DFT results

Formula; Symmetry; Case; Method; Result
m-hafnia; -; -; DFT-PBEsol; "distance from Hf to O (the 5th nearest O) 2.15 Å; stretching force constant between Hf and O (the 5th nearest O) 3.5 eV/Å²; distance from Hf to O (the 6th nearest O) 2.22 Å; stretching force constant between Hf and O (the 6th nearest O) 0.3 eV/Å²; distance from Hf to O (the 7th nearest O) 2.22 Å; stretching force constant between Hf and O (the 7th nearest O) 1.7 eV/Å²"
magnesium oxide; -; substitutional hafnium on the magnesium site, charge state +2; DFT-HSE06; "distance from Hf to O (the 6 nearest O) 2.06 Å; stretching force constant between Hf and O (the 6 nearest O) 7.0 eV/Å²"
ZnInGaO4; R3m; Hf on In's site, ordered model, charge +1; DFT-r2SCAN; "distance from Hf to O (the 6 nearest O) 2.10 Å; stretching force constant between Hf and O (the 6 nearest O) 4.9 eV/Å²"
wurtzite beryllium oxide; P63mc, hexagonal; substitutional hafnium on the beryllium site, charge state +2; DFT-r2SCAN; "distance from Hf to O (the 3 nearest O) 1.91 Å; distance from Hf to O (the 4th nearest O) 1.95 Å"
bixbyite In2O3; Ia-3; Hf on In's site, C2-symmetric In site, charge +1; DFT-r2SCAN; "distance from Hf to O (the 2 nearest O) 2.05 Å; stretching force constant between Hf and O (the 2 nearest O) 7.5 eV/Å²; distance from Hf to O (the 3rd to 4th nearest O) 2.08 Å; stretching force constant between Hf and O (the 3rd to 4th nearest O) 6.8 eV/Å²; distance from Hf to O (the 5th to 6th nearest O) 2.17 Å; stretching force constant between Hf and O (the 5th to 6th nearest O) 3.3 eV/Å²"